First-principles data

Within DFT-PBEsol, a nanosheet of lead(II) oxide is found to have an average nearest-neighbor distance ⟨d$_{NN}$⟩ of 2.312 angstrom, a vertical distance between the top and bottom atoms of 2.397 angstrom, a lattice parameter a of 3.954 angstrom and an average of the 4 shortest interatomic distances from the Pb site of 2.312 angstrom. Within DFT-PBEsol, hafnium silicate (F$\bar{4}$3m) (on the lattice of TiSiO4) is found to have an average nearest-neighbor distance ⟨d$_{NN}$⟩ of 1.618 angstrom and an average of the 4 shortest interatomic distances from the Hf site of 1.854 angstrom. indium gallium sulfide (InGaS$_3$) (Cm) (on the lattice of InGaSe3) was studied in DFT (LDA), where its average nearest-neighbor distance ⟨d$_{NN}$⟩ equals 2.450 angstrom and its first-shell ⟨d⟩ at the S site equals 2.552 angstrom. Within DFT (LDA), yttrium silver carbide (YAg$_3$C) (Pm$\bar{3}$m) (on the lattice of ScAg3C) is found to have an average nearest-neighbor distance ⟨d$_{NN}$⟩ of 2.305 angstrom and an average of the 12 shortest interatomic distances from the Y site of 3.010 angstrom. gamma-magnesium orthosilicate (+2% uniaxial strain along [001], other dimensions held) was studied in DFT-PBEsol, where its average nearest-neighbor distance ⟨d$_{NN}$⟩ equals 1.791 angstrom, its min. O–1NN distance equals 1.680 angstrom and its longest O–neighbour distance in the first coordination sphere equals 1.680 angstrom. W$_2$TeO$_9$ (Cmmm) (+4.5% shear strain between [001] and [010]) was studied in DFT-PBE, where its average nearest-neighbor distance ⟨d$_{NN}$⟩ equals 1.917 angstrom, its min. W–1NN distance equals 1.915 angstrom and its longest W–neighbour distance in the first coordination sphere equals 1.920 angstrom. Within DFT-PBEsol, zinc-blende ZnS (F-43m) (+1.2% shear strain between [001] and [110]) is found to have an average nearest-neighbor distance ⟨d$_{NN}$⟩ of 2.316 angstrom, a min. Zn–1NN distance of 2.316 angstrom and a longest Zn–neighbour distance in the first coordination sphere of 2.323 angstrom. Ba$_2$OS (R$\bar{3}$m) (+2% biaxial strain in the (0001) plane, other dimensions held) was studied in DFT-PBEsol, where its average nearest-neighbor distance ⟨d$_{NN}$⟩ equals 2.929 angstrom, its min. Ba–1NN distance equals 2.864 angstrom and its longest Ba–neighbour distance in the first coordination sphere equals 3.121 angstrom. Within DFT-PBE, Zn2SnSiO6 (R3) (+3% biaxial strain in the (0001) plane, other dimensions held) is found to have an average nearest-neighbor distance ⟨d$_{NN}$⟩ of 1.915 angstrom, a min. Si–1NN distance of 1.804 angstrom and a longest Si–neighbour distance in the first coordination sphere of 1.910 angstrom. calcium lead tin antimonide (Ca$_2$Pb$_3$SnSb$_2$) (P$\bar{4}$m2) (+2.25% shear strain between [110] and [001]) was studied in DFT-PBE, where its average nearest-neighbor distance ⟨d$_{NN}$⟩ equals 3.394 angstrom, its min. Sn–1NN distance equals 3.380 angstrom and its longest Sn–neighbour distance in the first coordination sphere equals 3.510 angstrom. iron rhodium germanide (FeRhGe) (P$\bar{6}$2m) (+2.25% shear strain between [11-20] and [1-100]) was studied in DFT-PBEsol, where its average nearest-neighbor distance ⟨d$_{NN}$⟩ equals 2.458 angstrom, its min. Ge–1NN distance equals 2.388 angstrom and its longest Ge–neighbour distance in the first coordination sphere equals 2.639 angstrom. Within DFT-PBE, Pb$_3$GeSn$_2$ (Imm2) (+3% shear strain between [100] and [010]) is found to have an average nearest-neighbor distance ⟨d$_{NN}$⟩ of 2.870 angstrom, a min. Ge–1NN distance of 2.768 angstrom and a longest Ge–neighbour distance in the first coordination sphere of 2.837 angstrom. CaSnPbCl6 (P312) (+2.4% biaxial strain in the (0001) plane, other dimensions held) was studied in DFT-PBEsol, where its average nearest-neighbor distance ⟨d$_{NN}$⟩ equals 2.813 angstrom, its min. Ca–1NN distance equals 2.793 angstrom and its longest Ca–neighbour distance in the first coordination sphere equals 2.793 angstrom. Within DFT-PBEsol, a nanosheet of germanium monosulfide (+0.5% biaxial strain in its plane) is found to have an average nearest-neighbor distance ⟨d$_{NN}$⟩ of 2.376 angstrom, a vertical distance between the top and bottom atoms of 2.421 angstrom, a min. S–1NN distance of 2.376 angstrom and a longest S–neighbour distance in the first coordination sphere of 2.510 angstrom. Mo$_2$S$_2$SeTe (P3m1) (-3% biaxial strain in the (0001) plane, other dimensions held) was studied in rev-vdW-DF2, where its average nearest-neighbor distance ⟨d$_{NN}$⟩ equals 2.474 angstrom, its min. Se–1NN distance equals 2.522 angstrom and its longest Se–neighbour distance in the first coordination sphere equals 2.522 angstrom. Within DFT (r2SCAN), the Mg-Tl-Zn compound Mg$_2$TlZn (F$\bar{4}$3m) (on the lattice of Mg2TlAl) is found to have an average nearest-neighbor distance ⟨d$_{NN}$⟩ of 3.073 angstrom and an average of the 8 shortest interatomic distances from the Zn site of 3.073 angstrom. Within DFT-PBEsol, PtNiCo2 (P4mm) (on the lattice of PtNiSi2) is found to have an average nearest-neighbor distance ⟨d$_{NN}$⟩ of 2.386 angstrom and an average of the 10 shortest interatomic distances from the Co site of 2.565 angstrom. niobium molybdenum tin sulfide (NbMoSn$_2$S$_8$) (Pmm2) (+2.25% biaxial strain in the (010) plane, other dimensions held) was studied in PBE+D3(BJ), where its average nearest-neighbor distance ⟨d$_{NN}$⟩ equals 2.482 angstrom, its min. Nb–1NN distance equals 2.474 angstrom and its longest Nb–neighbour distance in the first coordination sphere equals 2.490 angstrom. Within DFT-PBEsol, HfTiN2 (P4/mmm) (+3% biaxial strain in the (001) plane, other dimensions held) is found to have an average nearest-neighbor distance ⟨d$_{NN}$⟩ of 2.181 angstrom, a min. Ti–1NN distance of 2.181 angstrom and a longest Ti–neighbour distance in the first coordination sphere of 2.255 angstrom. T1-phase sodium niobate (on the lattice of AgNbO3) was studied in DFT-PBEsol, where its average nearest-neighbor distance ⟨d$_{NN}$⟩ equals 2.080 angstrom and its first-shell ⟨d⟩ at the Na site equals 2.610 angstrom. Within DFT-PBEsol, a sheet of GeSiO3 is found to have an average nearest-neighbor distance ⟨d$_{NN}$⟩ of 1.818 angstrom, a vertical distance between the top and bottom atoms of 4.043 angstrom, a lattice parameter a of 4.640 angstrom and an average of the 6 shortest interatomic distances from the Si site of 1.779 angstrom. lanthanum aluminate (I4/mcm) (+1.5% shear strain between [110] and [001]) was studied in DFT (r2SCAN), where its average nearest-neighbor distance ⟨d$_{NN}$⟩ equals 2.020 angstrom, its min. Al–1NN distance equals 1.898 angstrom and its longest Al–neighbour distance in the first coordination sphere equals 1.905 angstrom. Within DFT-PBE, magnesium zinc oxide (MgZnO$_2$) (P3m1) (+3% biaxial strain in the (0001) plane, other dimensions held) is found to have an average nearest-neighbor distance ⟨d$_{NN}$⟩ of 2.035 angstrom, a min. Mg–1NN distance of 2.033 angstrom and a longest Mg–neighbour distance in the first coordination sphere of 2.038 angstrom. Within DFT-PBE, indium gold antimonide (In$_4$AuSb$_5$) (R3m) (on the lattice of In4GaSb5) is found to have an average nearest-neighbor distance ⟨d$_{NN}$⟩ of 2.824 angstrom and an average of the 4 shortest interatomic distances from the Au site of 2.745 angstrom.